DFT results

## vanadium nickel germanide (VNiGe) (P2_1/m), (010) face, 10.1 Å film
vdW-DF3-opt2 results
remark: doubtful: it includes the strain energy of another functional's geometry
surface energy: 2.20 J/m^2

## Ta2NiAl3 (R-3m), In substituting for Al, 1 in 12
DFT (r2SCAN) results
substitution energy: 1.64 eV

## InAl3Sb4 (P1)
hybrid DFT (HSE06) results
directionally averaged hole effective mass (harmonic mean): 0.188 mₑ

## LaPS (Pnma)
hybrid DFT (HSE06) results
atomic volume: 22.9 Å^3/atom

## Zn8S3Se3Te2 (P3m1), neutral Se-on-Te antisite (site 1 of 2), 48-atom cell, from the pure elements
DFT (r2SCAN) results
E_form: -0.86 eV

## vanadium rhodium carbide (V2RhC) (P6_3/mmc)
PBEsol+DMFT results
maximum long-time d-shell magnetic moment in the paramagnetic phase: 0.141 μB
largest unscreened (instantaneous) d-shell local moment: 1.771 μB
quasiparticle mass enhancement factor m*/m_b: 1.195

## MgHg4SeTe4 (Imm2), (010) face, 9.1 Å film
hybrid DFT (HSE06) results
electron affinity: 4.24 eV

## B2NP (Pmn21), (100) surface, 10.0 Å film
DFT (PBEsol) results
electron affinity: 4.20 eV

## La2YLuO6 (P21/c), Ba substituting for La, 1 in 8
hybrid DFT (HSE06) results
theoretical widest gap in the density of states around E_F: 5.144 eV
theoretical electronic gap between occupied and empty levels: 1.160 eV
net magnetic moment of the simulation cell (spin only): 1 μB
maximum local spin moment: 0.759 μB

## tantalum vanadium carbide (Ta5V2C7) (R-3m), substitutional N on the C site (site 3 of 4), 4.76% N
DFT (r2SCAN) results
lattice parameter a: 3.110 angstrom
cell parameter along the c axis: 52.93 angstrom
average of the 6 shortest interatomic distances from the doping site: 2.275 angstrom
lattice volume change on a per-atom basis: 0.202 %

## intermetallic SrMgSn (Pnma), (100) face, 12.1 Å film
DFT (r2SCAN) results
surface energy: 1.01 J/m^2

## Na3H2I, (100) film, about 9 Å thick (on the ordered crystal's own axes)
PBEsol+D3(BJ) results
E_vac − E_VBM: 4.78 eV

## intermetallic Zr3Pd12In (P4/mmm), substitutional Au on the Pd site (site 3 of 5), 1 in 24
r2SCAN+SOC results
DOS near E_F (about ±0.4 eV): 0.117 states/eV per atom

## VIr3 (Pm-3m), Pt substituting for Ir, 1 in 24
HSE12s results
DOS near E_F (about ±0.4 eV): 0.362 states/eV per atom

## calcium thallium oxide (CaTl2O4) (Cmcm), substitutional Cd on the Ca site, 1 in 6
rev-vdW-DF2 results
remark: doubtful: it includes the strain energy of another functional's geometry
substitution energy: 4.35 eV

## intermetallic HfRh2Zn (P4/mmm), neutral interstitial C, 32-atom cell, from the pure elements
DFT (PBEsol) results
E_form: 3.23 eV

## BaMgS2O8 (R-3)
DFT (r2SCAN) results
lattice parameter a: 4.904 angstrom
cell parameter along the c axis: 21.95 angstrom

## MoSi2-type Au2Al (I4/mmm), (101) face, 9.3 Å film
MS0 results
remark: doubtful: it includes the strain energy of another functional's geometry
surface energy: 1.47 J/m^2

## tin carbide (SnC) (R-3m), substitutional Sb on the Sn site, 1 in 14
DFT (PBEsol) results
substitution energy: 1.12 eV

## ordered ScAs0.5Sb0.5 (R-3m), substitutional Te on the Sb site, 1 in 7
DFT (r2SCAN) results
lattice parameter a: 4.001 angstrom
cell parameter along the c axis: 19.88 angstrom
average of the 6 shortest interatomic distances from the doping site: 2.969 angstrom
lattice volume change on a per-atom basis: 0.043 %

## intermetallic RuPt12Pd3 (P4/mmm), substitutional Ag on the Pt site (site 4 of 5), 1 in 24
SevenNet-l3i5 (machine-learned potential) results
substitution energy: 0.50 eV

## In3Ga2Al3As8 (Cm)
hybrid DFT (HSE06) results
theoretical widest gap in the density of states around E_F: 1.206 eV
theoretical electronic gap between occupied and empty levels: 1.206 eV

## intermetallic Cr4Ni (Fmmm), (010) face, 7.7 Å film
hybrid DFT (HSE06) results
vacuum work function: 4.78 eV

## barium cobalt oxide (BaCoO2) (P3_121), (10-10) face, 6.6 Å film
DFT (PBEsol) results
surface energy: 0.77 J/m^2

## TaPtS2Se2, Cl substituting for Se (next to 2 Pt and 1 Ta) in a sheet, 12.5% Cl
SOGGA results
vacuum work function: 4.93 eV

## intermetallic Ti7Al6 (R-3m), neutral missing Ti atom (14-fold site), 52-atom cell
hybrid DFT (HSE06) results
DOS near E_F (about ±0.4 eV): 0.515 states/eV per atom

## Ga3Al5N7As (Cm), neutral missing N atom (site 6 of 7), 32-atom cell
DFT (LDA) results
DOS near E_F (about ±0.4 eV): 0.094 states/eV per atom

## CaRuNiSi2 (I-4m2)
hybrid DFT (HSE06) results
DOS near E_F (about ±0.4 eV): 0.267 states/eV per atom

## InAl4P4As (R3m), neutral missing In atom, 40-atom cell, from the pure elements
DFT (PBEsol) results
remark: doubtful
E_form: 3.74 eV

## Sr3BSbO3 (P6_3/mmc), substitutional Sn on the Sb site, 1 in 6
hybrid DFT (HSE06) results
remark: doubtful: it includes the strain energy of another functional's geometry
substitution energy: 2.28 eV

## tungsten antimonide (W2Sb3) (C2/m)
DFT (r2SCAN) results
average distance between W and its 8 nearest neighbours: 2.800 angstrom

## intermetallic TiNi2CuAl2 (Amm2), neutral Cu-on-Ti antisite, 24-atom cell, from the pure elements
hybrid DFT (HSE06) results
remark: doubtful: it includes the strain energy of another functional's geometry
E_form: -0.10 eV